Simulation summary

r2SCAN+rVV10 predicts that single N adatom on a freestanding 1T-ZrS2 monolayer (remark: the same atoms are lower as another defect; not checked against measurements) has an E_f(q = 0), N2 gas reference of 2.93 eV. rev-vdW-DF2 gives CF substituting for S in freestanding monolayer 2H-WS2 (remark: a lower bound, as the guest's own compounds aren't counted; not checked against measurements) an E_f(q=0) under W-rich conditions with graphite and F2 gas as the C and F references of -0.65 eV and an E_f(q=0) under S-rich conditions with graphite and F2 gas as the C and F references of 0.60 eV. hybrid DFT (HSE06) gives W_Se in free-standing monolayer 2H-MoSe2 (remark: a lower bound, as the guest's own compounds aren't counted; not checked against measurements) a formation energy at q = 0 under molybdenum-rich conditions with body-centered cubic tungsten as the W source of 4.99 eV and a formation energy at q = 0 under selenium-rich conditions with body-centered cubic tungsten as the W source of 6.15 eV. hybrid DFT (HSE06) predicts that Fe on Mo's site beside O on S's site in free-standing monolayer 2H-MoS2 (remark: a hybrid suits the metal reservoir poorly; a lower bound, as the guest's own compounds aren't counted; not checked against measurements) has a formation energy of the neutral defect in the Mo-rich limit, with Fe and O chemical potentials taken from bcc Fe and gaseous O2 of 1.10 eV and a formation energy of the neutral defect in the S-rich limit, with Fe and O chemical potentials taken from bcc Fe and gaseous O2 of -0.36 eV. rev-vdW-DF2 gives the (Cl_Se)_2 complex on adjacent sites across the thickness of a free-standing 2H-WSe2 single layer (remark: a lower bound, as the guest's own compounds aren't counted; not checked against measurements) a ΔE_f, neutral charge state, W-rich, Cl supplied by Cl2 gas of -0.04 eV and a ΔE_f, neutral charge state, Se-rich, Cl supplied by Cl2 gas of 1.44 eV. rev-vdW-DF2 gives Sb on Bi's site in free-standing monolayer BiOCl (remark: not checked against measurements) a charge-neutral formation energy, solid Sb and solid Bi references of 0.27 eV. rev-vdW-DF2 gives the Ni adatom on free-standing monolayer GeS (puckered) (remark: the same atoms are lower as another defect; not checked against measurements) an E_form (neutral, fcc Ni reference) of 1.31 eV. r2SCAN+rVV10 predicts that substitutional Re on the Sn site in freestanding 1T-SnS<sub>2</sub> monolayer (remark: not checked against measurements) has a formation energy when neutral, from hcp Re and α-Sn of 0.70 eV.